DFT results

orthorhombic La<sub>2</sub>Pd<sub>3</sub>Hg<sub>5</sub> [Ibam, orthorhombic] / r2SCAN meta-GGA / crystallographic density D<sub>x</sub>: 11.63 g/cc / signed distance to the hull of all other phases (positive above): 62 meV/atom / energy of cohesion: 2.77 eV atom⁻¹ / DOS(E<sub>F</sub>): 0.44 per eV per atom
rhombohedral GdCuO<sub>3</sub> [R-3c, rhombohedral] / r2SCAN meta-GGA / crystallographic density D<sub>x</sub>: 8.24 g/cc / signed distance to the hull of all other phases (positive above): 44 meV/atom / energy of cohesion: 5.49 eV atom⁻¹